r²SCAN predicts that orthorhombic CaCo2O4 (Pnma, orthorhombic) (+1% [100] uniaxial strain, lateral dimensions fixed) has an energy relative to the unstrained cell of 0.865 meV/atom and a uniaxial stress, positive in tension of 3.453 GPa.
PET-OMat-S (machine-learned potential) predicts that monoclinic TiWIn6 (C2/m, monoclinic) has a bulk modulus of 76 GPa.
SevenNet-l3i5+D3(BJ) (machine-learned potential) gives Pb2HfTiO6 (P4mm) a bulk modulus of 125 GPa.
EAM (force field) gives trigonal WCo2Cu (P3m1, trigonal) a volume of 13.2 Å³/atom.
PBE gives rhombohedral MgCdS2 (R-3m, rhombohedral) (biaxial ε_∥ = -1.5%, (0001) plane) a lattice constant a of 3.740 Å, a lattice constant c of 18.81 Å, a density of 4.390 g/cm³, a mean distance to the nearest neighbour of 2.643 Å, a shortest distance from Cd to its first shell of neighbours of 2.722 Å and a longest distance from Cd to its first shell of neighbours of 2.722 Å.
PBE predicts that Rb2ScAgBr6 (Fm-3m) (+1.5% biaxial strain in the (111) plane) has a lattice constant a of 11.11 Å, a density of 3.893 g/cm³, a mean distance to the nearest neighbour of 2.931 Å, a shortest distance from Sc to its first shell of neighbours of 2.671 Å, a longest distance from Sc to its first shell of neighbours of 2.671 Å and a strain normal to the (111) plane of -1.581 %.
PET-OMat-S (machine-learned potential) gives tetragonal SmLa (P4/mmm, tetragonal) a formation energy of 0.01 eV/atom.
MACE-MPA-0 (machine-learned potential) gives Ge2SiC (R3m) a volume of 16.2 Å³/atom.